Simulation summary

formula  symmetry  system  theory  remark  result  experiment
β-gallium monosulfide  -  neutral Ga antisite on the S site, cell size N_atoms = 32  r2SCAN+rVV10  doubtful: the moment doesn't fit the electron count, so bands are partly filled on this k-mesh  theoretical gap between filled and empty levels 0.000 eV  -
(110)-oriented Heusler MnNi2Ge surface  Fm-3m  6.2-Å-thick slab  DFT-PBE  -  mean distance to the nearest neighbour 2.461 Å; distance between the film's outermost nuclei 4.358 Å; shortest distance between two atoms 2.401 Å  -
4Ha-niobium(IV) selenide  -  -  PBE+D3(BJ)  -  lattice constant a 3.424 Å; lattice constant c 24.49 Å; density 6.701 g/cm³; mean distance to the nearest neighbour 2.592 Å; mean spacing of the layers 6.123 Å  a = 3.44, c = 25.24 Å (4Ha), density 6.28 g/cm³ (layered hexagonal)
ZrSeTe  P-6m2  As atom occupying a Se lattice site, on 1 of 8 sublattice sites  PBE+D3(BJ)  -  density of states within about 0.4 eV of the Fermi level 0.452 states/eV per atom  -